r2SCAN meta-GGA run on Pd2P2O7 (C2/c) finished: D_calc = 4.61 g cm⁻³, signed distance to the hull of all other phases (positive above) = -3 meV atom⁻¹, cohesion energy = 4.79 eV per atom